Computed values

Task: estimate the DD-RSH-CAM result for F on S's site in Ge4Se3S (space group P-1).
Answer: (1-/1+) defect level above the top of the valence band 1.09 eV and (1-/1+) defect level below the bottom of the conduction band 0.36 eV

Q: What does r²SCAN with HSE06 band edges give for substitutional Sb on the Ge site in Cu2CdGeTeS3 (space group Cm)?
A: The (0/1+) defect level above the top of the valence band is 0.69 eV, the (0/1+) defect level below the bottom of the conduction band is 0.51 eV, the (1-/0) defect level above the top of the valence band is 1.03 eV and the (1-/0) defect level below the bottom of the conduction band is 0.18 eV.

Task: estimate the r²SCAN+rVV10 with HSE06 band edges result for substitutional Mg on the Cu site in AgCuZnSiTe4 (space group I-4) (remark: further charges may be stable).
Answer: (0/1+) defect level above the top of the valence band 0.97 eV and (0/1+) defect level below the bottom of the conduction band 0.01 eV

Task: estimate the HSE06 result for interstitial N in beta-TaON (space group P21/c) (remark: further charges may be stable).
Answer: (1+/3+) defect level above the top of the valence band 0.74 eV, (1+/3+) defect level below the bottom of the conduction band 2.41 eV, (1-/1+) defect level above the top of the valence band 1.84 eV, (1-/1+) defect level below the bottom of the conduction band 1.31 eV, (3-/1-) defect level above the top of the valence band 3.08 eV and (3-/1-) defect level below the bottom of the conduction band 0.07 eV

Task: estimate the r2SCAN result for a defect pair of substitutional S on the O site and substitutional C on the Si site in low quartz (SiO2) (remark: C_Si–S_O can rearrange into a lower defect; the host may rearrange around C_Si–S_O(+2)).
Answer: (1+/2+) defect level above the top of the valence band 0.41 eV

Q: What does HSE06 give for substitutional F on the O site in yttrium gallium garnet (Y3Ga5O12) (remark: further charges may be stable)?
A: The (1-/1+) defect level above the top of the valence band is 5.22 eV and the (1-/1+) defect level below the bottom of the conduction band is 0.12 eV.

Task: estimate the r²SCAN with HSE06 band edges result for H at an interstitial site in MgBeO2 (space group Pna21).
Answer: (1-/1+) defect level above the top of the valence band 4.59 eV and (1-/1+) defect level below the bottom of the conduction band 1.96 eV

Task: estimate the HSE06 result for interstitial Mg in Sr2MgH6 (space group P-3m1) (remark: further charges may be stable).
Answer: (1+/2+) defect level above the top of the valence band 3.62 eV, (1+/2+) defect level below the bottom of the conduction band 0.10 eV, (0/1+) defect level above the top of the valence band 3.70 eV and (0/1+) defect level below the bottom of the conduction band 0.03 eV